Simulation summary

r²SCAN+rVV10 gives the reaction O-SiH2(NEt2)* + H → O-SiH2(NEtCHMe)* + H2 (hydrogen abstraction by a radical; following O-H* + SiH2(NEt2)2 → O-SiH2(NEt2)* + HNEt2; the grafted Si is bonded to one O of the surface) on SiO₂(101) (α-cristobalite, 4.9 single silanols/nm²) (1.63 nm² cell) (remark: charges from the smooth valence density) a transition-state Bader charge of the reacting carbon atom of 0.31 e.

r²SCAN+rVV10 predicts that the reaction Hf(NMe2)4 → C8H23HfN4* + H* (by C-H scission, on the surface's metal atoms; Hf(NMe2)4 = tetrakis(dimethylamido)hafnium) on Mo(110), with half a layer of O in threefold hollows (2×1) (1.12 nm² cell) (remark: crowded by its periodic images; other bonds change too) has a transition-state Bader charge of the reacting C atom of 0.26 e and a transition-state Bader charge of the reacting H atom of -0.27 e.

r²SCAN+rVV10 gives the reaction Ru(EtCp)2 → C14H17Ru* + H* (by C-H scission; Ru(EtCp)2 = bis(ethylcyclopentadienyl)ruthenium) at a full inhibitor layer of methoxytrimethylsilane (bound by SiMe3(OMe) → SiC4H11O* + ½ H2; 2.5 per nm²) on bare Ru(0001) (1.57 nm² cell) (remark: an unconfirmed saddle) a transition-state Bader charge of the reacting C atom of -0.14 e and a transition-state Bader charge of the reacting H atom of 0.00 e.

r²SCAN+rVV10 gives the reaction Hf(NMe2)4 → C8H23HfN4* + H* (by C-H scission; Hf(NMe2)4 = tetrakis(dimethylamido)hafnium) at a full inhibitor layer of acetylacetone (enol) (bound by Hacac → C5H7O2* + ½ H2; 2.7 per nm²), less one molecule per cell, on bare Cu(111) (1.48 nm² cell) (remark: the inhibitors move aside, over an unknown barrier) a transition-state Bader charge of the reacting C atom of 0.50 e and a transition-state Bader charge of the reacting H atom of -0.24 e.

r²SCAN+rVV10 gives the reaction Hf(NMe2)4 → C8H23HfN4* + H* (by C-H scission; Hf(NMe2)4 = tetrakis(dimethylamido)hafnium) at a full inhibitor layer of trimethoxy(propyl)silane (bound by Si(nPr)(OMe)3 → SiC6H15O3* + ½ H2; 1.8 per nm²) on clean platinum (111) surface (1.67 nm² cell) a transition-state Bader charge of the reacting C atom of 0.46 e and a transition-state Bader charge of the reacting H atom of 0.00 e.